Simulation summary

Calculations on tin incorporated on the magnesium sublattice in MgLa2CBi in P4/mmm, #123 (1/6 substitution) with HSEsol yield a density of electronic states g(E) within roughly 0.4 eV on either side of the Fermi level of 0.327 states/eV per atom. With OFR2, we obtain for a neutral tungsten vacancy in Ir2FeW in P4/mmm, #123 (cell size N_atoms = 32) a density of electronic states g(E) within roughly 0.4 eV on either side of the Fermi level of 0.739 states/eV per atom, a spin polarization near E_F of -17.24 %, a cell spin magnetic moment of 8.416 μ_B and a largest atomic spin magnetic moment of 2.021 μ_B. With DFT (PBEsol), we obtain for silicon incorporated on the aluminum sublattice in AlAg5 in Cm, #8 (1/6 substitution) a density of electronic states g(E) within roughly 0.4 eV on either side of the Fermi level of 0.262 states/eV per atom. With DFT (PBEsol), we obtain for oxygen incorporated on the fluorine sublattice in RhNiF6 in R-3, #148 (x_O = 16.7%) a density of electronic states g(E) within roughly 0.4 eV on either side of the Fermi level of 0.337 states/eV per atom, a spin polarization near E_F of 23.29 %, a cell spin magnetic moment of 2 μ_B and a largest atomic spin magnetic moment of 1.112 μ_B. Calculations on a neutral Cr-on-Pd antisite (site 4 of 5) in CrPd14Te in P4/mmm (32-atom cell) with DFT (PBEsol) yield a density of electronic states g(E) within roughly 0.4 eV on either side of the Fermi level of 1.150 states/eV per atom, a spin polarization near E_F of 23.32 %, a cell spin magnetic moment of 8.835 μ_B and a largest atomic spin magnetic moment of 2.923 μ_B. Calculations on iron incorporated on the copper sublattice in CuPd7 in Fm-3m, #225 (1/4 substitution) with PBEsol+SOC (remark: doubtful) yield a density of electronic states g(E) within roughly 0.4 eV on either side of the Fermi level of 1.317 states/eV per atom and a cell spin magnetic moment of 8.721 μ_B. With DFT (PBEsol), we obtain for a neutral Al vacancy (10-fold site) in PdAl5 in I4/mcm (48-atom cell) a density of electronic states g(E) within roughly 0.4 eV on either side of the Fermi level of 0.310 states/eV per atom. Calculations on a neutral niobium vacancy in NbZrHf2N4 in Pmm2, #25 (cell size N_atoms = 32) with r2SCAN meta-GGA yield a density of electronic states g(E) within roughly 0.4 eV on either side of the Fermi level of 0.286 states/eV per atom. With DFT (PBEsol), we obtain for Nb substituting for Zr in HfZrAg2 in P4mm (10% Nb) a density of electronic states g(E) within roughly 0.4 eV on either side of the Fermi level of 0.523 states/eV per atom. Calculations on Ga3RuSc3Ge2 in P31m, #157 with r²SCAN+SOC yield a density of electronic states g(E) within roughly 0.4 eV on either side of the Fermi level of 0.262 states/eV per atom. With MS-B86bl, we obtain for Cu2CeLa3O8 in Amm2, #38 (remark: doubtful) a density of electronic states g(E) within roughly 0.4 eV on either side of the Fermi level of 0.453 states/eV per atom. With DFT-LDA, we obtain for In substituting for Mg in MgCo2B2 in I4/mmm (1 in 5) a density of electronic states g(E) within roughly 0.4 eV on either side of the Fermi level of 0.280 states/eV per atom. Calculations on Au8Cu6InGa in Cmmm with WC yield a density of electronic states g(E) within roughly 0.4 eV on either side of the Fermi level of 0.299 states/eV per atom. With OFR2, we obtain for VNb17Be12 in P4/m, #83 a density of electronic states g(E) within roughly 0.4 eV on either side of the Fermi level of 0.960 states/eV per atom. Calculations on Au4Ta in I4/mmm, #139 with DFT (PBEsol) (remark: doubtful: it relaxed to a cell whose proportions differ from the given one's by over 8%) yield a density of electronic states g(E) within roughly 0.4 eV on either side of the Fermi level of 0.448 states/eV per atom, a Hill-averaged shear modulus G_H of 45.13 GPa, a Young's modulus (Voigt–Reuss–Hill average) of 125.3 GPa, a Poisson's ratio (Voigt–Reuss–Hill average) of 0.388, a longitudinal sound velocity v_l (polycrystalline) of 3.610 km s⁻¹ and a transverse elastic wave velocity in the polycrystal of 1.545 km s⁻¹. Calculations on N substituting for O (6-fold site) in Ca10Bi4O3 in I4/mmm (1 in 6) with HSE06 hybrid DFT (remark: doubtful) yield a density of electronic states g(E) within roughly 0.4 eV on either side of the Fermi level of 0.275 states/eV per atom. Calculations on indium incorporated on the gold sublattice (5-fold site) in Al4Au2YSi in P4/nmm, #129 (1/8 substitution) with DFT (PBEsol) yield a density of electronic states g(E) within roughly 0.4 eV on either side of the Fermi level of 0.254 states/eV per atom. Calculations on a neutral tantalum-on-tungsten antisite defect in MoW2TaSi8 in C2/m, #12 (cell size N_atoms = 36) with HSE06 hybrid DFT yield a density of electronic states g(E) within roughly 0.4 eV on either side of the Fermi level of 0.181 states/eV per atom. With DFT (PBEsol), we obtain for Lu4B3C4 in P2/m, #10 a density of electronic states g(E) within roughly 0.4 eV on either side of the Fermi level of 0.220 states/eV per atom. With vdW-DF3-opt1, we obtain for tantalum incorporated on the titanium sublattice in ZnNiPtTi in I-4m2, #119 (1/8 substitution) a density of electronic states g(E) within roughly 0.4 eV on either side of the Fermi level of 0.741 states/eV per atom. With BEEF-vdW, we obtain for GaAl7Zn2Pd6Sr4 in I-42m, #121 a density of electronic states g(E) within roughly 0.4 eV on either side of the Fermi level of 0.543 states/eV per atom. Calculations on palladium incorporated on the gold sublattice in Ga6AuY in P4/mmm, #123 (1/4 substitution) with SOGGA11 yield a density of electronic states g(E) within roughly 0.4 eV on either side of the Fermi level of 0.287 states/eV per atom. Calculations on Ti2ZnN in P63/mmc with HSE06 hybrid DFT yield a density of electronic states g(E) within roughly 0.4 eV on either side of the Fermi level of 0.352 states/eV per atom. With DFT-LDA, we obtain for AgAuPt2Sc4 in R-3m, #166 a density of electronic states g(E) within roughly 0.4 eV on either side of the Fermi level of 0.773 states/eV per atom. With r2SCAN meta-GGA, we obtain for a neutral Ba vacancy (12-fold site) in Ba3Sc2O7 in I4/mmm (24-atom cell) a density of electronic states g(E) within roughly 0.4 eV on either side of the Fermi level of 1.146 states/eV per atom. Calculations on Mo4ZrHf3Si4 in Pm, #6 with SCAN+rVV10 yield a density of electronic states g(E) within roughly 0.4 eV on either side of the Fermi level of 0.413 states/eV per atom. With r2SCAN meta-GGA, we obtain for Rh2Ru in I4/mmm, #139 a density of electronic states g(E) within roughly 0.4 eV on either side of the Fermi level of 0.999 states/eV per atom. Calculations on barium incorporated on the strontium sublattice in Pd4SrSi in Pmma, #51 (1/4 substitution) with r²SCAN+SOC yield a density of electronic states g(E) within roughly 0.4 eV on either side of the Fermi level of 0.323 states/eV per atom. Calculations on Bi substituting for Ta in L12 TaRh3 in Pm-3m (1 in 8) with HSE12 yield a density of electronic states g(E) within roughly 0.4 eV on either side of the Fermi level of 0.328 states/eV per atom. Calculations on a neutral palladium vacancy in CuPdPt2Sc4 in R-3m, #166 (cell size N_atoms = 32) with HSE06 hybrid DFT yield a density of electronic states g(E) within roughly 0.4 eV on either side of the Fermi level of 0.513 states/eV per atom. Calculations on Ti3Ir2CoGa2Al in Amm2 with DFT-LDA yield a density of electronic states g(E) within roughly 0.4 eV on either side of the Fermi level of 0.634 states/eV per atom, a spin polarization near E_F of 0.81 % and a largest atomic spin magnetic moment of 0.135 μ_B. With GAM, we obtain for ordered MgGa4.5Al0.5 in P4/mmm, #123 a density of electronic states g(E) within roughly 0.4 eV on either side of the Fermi level of 0.385 states/eV per atom.